First-principles data

PBE0 run on cubic Mg2Sn, under 4.5 GPa finished: computed bandgap energy = 0.95 eV [observed: Mg2Sn (Fm-3m) at ambient pressure: band gap 0.22 eV (300 K, indirect)]
PBE+U run on silver titanium vanadium fluoride Ag6TiV2F18 (space group P1) finished: heat of formation = -2.41 eV per atom
BLYP run on NbHg6 (space group Fm-3m) (remark: doubtful: it includes the strain energy of another functional's geometry) finished: heat of formation = 0.13 eV per atom
DFT (PBE) run on ordered Cd0.5Hg0.5Cl2, 2D sheet finished: ionization energy = 7.72 eV